We ran r2SCAN+rVV10 on a surface Si atom (bonded to 3 N, and to Cl of the adsorbate; 0.4 Å below the adsorbate-free surface's top heavy atom) beside intact adsorbed SiHCl3 on bare β-Si3N4(0001) (coverage 0.67 per nm²) (remark: the surface is metastable, as it has a lower form; at best metastable, as a reacted form is lower) and found that its smallest bonded Si–N distance is 1.68 angstrom, its Si-N bond length (max) is 1.73 angstrom and its Si(surface)-Cl(adsorbate) bond distance is 2.21 angstrom.